Computed values

orthorhombic RbKPdSe2 (No. 44); r²SCAN+rVV10; nearest-neighbour Pd–Se distance 2.50 angstrom; nearest-neighbour K–Se distance 3.39 angstrom; nearest-neighbour Rb–Se distance 3.41 angstrom
triclinic C10H8CuN2O6PV (No. 2); r²SCAN+rVV10; nearest-neighbour H–C distance 1.08 angstrom; nearest-neighbour N–C distance 1.33 angstrom; nearest-neighbour P–O distance 1.51 angstrom; nearest-neighbour V–O distance 1.61 angstrom; nearest-neighbour Cu–O distance 1.93 angstrom
NaAg2TaS4 (I-42m); r²SCAN+rVV10; nearest-neighbour Ta–S distance 2.28 angstrom; nearest-neighbour Ag–S distance 2.54 angstrom; nearest-neighbour Na–S distance 2.75 angstrom
tetragonal Hf5Co2Au (No. 140); r²SCAN; nearest-neighbour Hf–Co distance 2.60 angstrom; nearest-neighbour Hf–Au distance 2.85 angstrom
VWRh2 (P4/mmm); r²SCAN; nearest-neighbour V–Rh distance 2.70 angstrom; nearest-neighbour W–Rh distance 2.70 angstrom
tetragonal SrScCu2 (No. 123); r²SCAN; nearest-neighbour spacing d(Cu–Cu) 2.59 angstrom; nearest-neighbour Sc–Cu distance 2.77 angstrom; nearest-neighbour Sr–Cu distance 3.32 angstrom
monoclinic Pd6CuZn3 (No. 11); r²SCAN; nearest-neighbour Pd–Zn distance 2.50 angstrom; nearest-neighbour Pd–Cu distance 2.58 angstrom; nearest-neighbour spacing d(Pd–Pd) 2.68 angstrom
orthorhombic HfPt2Cu (No. 59); r²SCAN; nearest-neighbour Hf–Pt distance 2.73 angstrom; nearest-neighbour Pt–Cu distance 2.75 angstrom
orthorhombic YFe5Ga7 (No. 44); r²SCAN; nearest-neighbour Fe–Ga distance 2.50 angstrom; nearest-neighbour spacing d(Fe–Fe) 2.51 angstrom; nearest-neighbour Y–Ga distance 2.87 angstrom
triclinic AgCuCd2F8 (No. 2); r²SCAN+U; nearest-neighbour Cu–F distance 1.90 angstrom; nearest-neighbour Ag–F distance 2.08 angstrom; nearest-neighbour Cd–F distance 2.28 angstrom
hexagonal Sc5Al4 (No. 193); r²SCAN; nearest-neighbour Sc–Al distance 2.83 angstrom; nearest-neighbour spacing d(Sc–Sc) 2.99 angstrom
monoclinic YbFe4Cm3O12 (No. 6); r²SCAN+U; nearest-neighbour Fe–O distance 1.99 angstrom; nearest-neighbour Yb–O distance 2.20 angstrom; Cm–O nearest-neighbor distance 2.31 angstrom
orthorhombic Y2CuS (No. 63); r²SCAN; nearest-neighbour spacing d(Cu–Cu) 2.58 angstrom; nearest-neighbour Y–S distance 2.74 angstrom
TiNbSe4 (P2/m); r²SCAN+rVV10; nearest-neighbour Ti–Se distance 2.55 angstrom; nearest-neighbour Nb–Se distance 2.58 angstrom
La2Ni3IrSi4 (P4mm); r²SCAN; nearest-neighbour Ni–Si distance 2.37 angstrom; nearest-neighbour Ir–Si distance 2.44 angstrom; nearest-neighbour La–Si distance 3.12 angstrom; nearest-neighbour La–Ni distance 3.16 angstrom
monoclinic RbBiZnS3 (No. 11); r²SCAN+rVV10; nearest-neighbour Zn–S distance 2.32 angstrom; nearest-neighbour Bi–S distance 2.61 angstrom; nearest-neighbour Rb–S distance 3.33 angstrom
NaMnVSe3 (P21/m); r²SCAN; nearest-neighbour Mn–Se distance 2.42 angstrom; nearest-neighbour V–Se distance 2.43 angstrom; nearest-neighbour Na–Se distance 3.05 angstrom
V15Rh (Pm-3m); r²SCAN; nearest-neighbour spacing d(V–V) 2.56 angstrom; nearest-neighbour V–Rh distance 2.60 angstrom
orthorhombic MnFeGe (No. 59); r²SCAN; nearest-neighbour Fe–Ge distance 2.46 angstrom; nearest-neighbour Mn–Ge distance 2.54 angstrom
orthorhombic V3Rh4Pt (No. 51); r²SCAN; nearest-neighbour V–Rh distance 2.64 angstrom; nearest-neighbour V–Pt distance 2.65 angstrom
orthorhombic Mg8Pt2Zn (No. 71); r²SCAN; nearest-neighbour spacing d(Mg–Mg) 2.75 angstrom; nearest-neighbour Mg–Pt distance 2.75 angstrom; nearest-neighbour Mg–Zn distance 2.90 angstrom
monoclinic SrNiGa (No. 12); r²SCAN; nearest-neighbour Ni–Ga distance 2.43 angstrom; nearest-neighbour Sr–Ni distance 3.08 angstrom
orthorhombic PtAsS (No. 29); r²SCAN; nearest-neighbour As–S distance 2.30 angstrom; nearest-neighbour Pt–S distance 2.46 angstrom
monoclinic Na2MgMnO4 (No. 10); r²SCAN+U; nearest-neighbour Mn–O distance 1.91 angstrom; nearest-neighbour Mg–O distance 2.06 angstrom; nearest-neighbour Na–O distance 2.28 angstrom
orthorhombic Sr2GaSnS5 (No. 36); r²SCAN; nearest-neighbour Ga–S distance 2.23 angstrom; nearest-neighbour Sn–S distance 2.52 angstrom; nearest-neighbour Sr–S distance 2.99 angstrom
orthorhombic Ba5SiSb2 (No. 62); r²SCAN+rVV10; nearest-neighbour Ba–Si distance 3.20 angstrom; nearest-neighbour Ba–Sb distance 3.56 angstrom
monoclinic NiWO4 (No. 12); r²SCAN+U; nearest-neighbour W–O distance 1.74 angstrom; nearest-neighbour Ni–O distance 1.98 angstrom
Cu3Al (P63/mmc); r²SCAN; nearest-neighbour spacing d(Cu–Cu) 2.56 angstrom; nearest-neighbour Cu–Al distance 2.57 angstrom
triclinic C10H20O3S2 (No. 2); r²SCAN+rVV10; nearest-neighbour C–H distance 1.09 angstrom; nearest-neighbour C–O distance 1.42 angstrom; nearest-neighbour C–S distance 1.81 angstrom
monoclinic Rb3LaF7 (No. 8); r²SCAN; nearest-neighbour La–F distance 2.31 angstrom; nearest-neighbour Rb–F distance 2.77 angstrom
BaCu(CO3)F2 (P63/m); r²SCAN+U; nearest-neighbour C–O distance 1.28 angstrom; nearest-neighbour Cu–F distance 1.90 angstrom; nearest-neighbour Ba–F distance 2.87 angstrom
Fr2NaAlF6 (R-3m); r²SCAN; nearest-neighbour Al–F distance 1.82 angstrom; nearest-neighbour Na–F distance 2.35 angstrom; nearest-neighbour Fr–F distance 3.13 angstrom